Computed values

Ag<sub>2</sub>BiCuSe<sub>4</sub> (space group No. 82); r2SCAN+rVV10; energy of formation: -0.12 eV/atom